Calculated properties

When the reaction H* + H* → H2(g) (recombinative desorption) at two top atoms that surface each other across a trough (Ga-H and N-H) on otherwise clean GaN(10-10) (1.32 nm² cell) is calculated with r2SCAN+rVV10, the Bader charge of the reacting Ga atom at the transition state is 1.59 e and the Bader charge of the reacting N atom at the transition state is -1.55 e.

We ran r2SCAN+rVV10 on the etch step *Ga + *OH + HF(g) + H2O(g) → *Ga-F + H2O(g) + H2O(g) (HF turning OH into H2O, with H2O as the proton's relay) on GaAs(110), with one OH on each top Ga and one H on each top As (1.35 nm² cell) (remark: the surface is metastable, as it has a lower form) and found that its Bader charge of the reacting Ga atom at the transition state is 1.26 e and its Bader charge of the reacting F atom at the transition state is -0.79 e.

We ran r2SCAN+rVV10 on the ligand transfer F* + AlCl(CH3)2 → Cl* + AlF(CH3)2, which hands Cl to a top Ga atom (originally bonded to 3 F and 2 O) on fluorinated β-Ga2O3(010), θ(F) = 11.6 nm⁻² (periodic surface cell, 1.37 nm² in area) (remark: the surface is metastable, as it has a lower form) and found that its Bader charge of the reacting Ga atom at the transition state is 2.02 e, its Bader charge of the reacting F atom at the transition state is -0.85 e, its Bader charge of the reacting Al atom at the transition state is 2.42 e and its Bader charge of the reacting Cl atom at the transition state is -0.62 e.

When the reaction O-H* + O-Hf(NEtMe)3* → (O)2Hf(NEtMe)2* + HNEtMe (later ligand exchange; following O-H* + Hf(NEtMe)4 → O-Hf(NEtMe)3* + HNEtMe; the grafted Hf is bonded to two O of the surface) on amorphous InGaZnO4 with 6.9 OH per nm² (1.16 nm² cell) is calculated with r2SCAN+rVV10 (remark: one patch of a glass that a learned potential made), the Bader charge of the reacting Ga atom at the transition state is 1.92 e, the Bader charge of the reacting Hf atom at the transition state is 2.64 e and the Bader charge of the reacting N atom at the transition state is -1.20 e.